DFT results

Crystal, Symmetry, Theory, Result
SrCaU2O8, C2/m, r2SCAN, shear elastic modulus 61 GPa; Young's modulus (Y) 161 GPa
orthorhombic Y2TiO5, -, "derived from HSE06, and from the study of self-trapping (r2SCAN, with the carrier's self-interaction removed), with any spin-orbit correction", computed band gap (including any spin-orbit correction) minus the self-trapped hole level depth 3.34 eV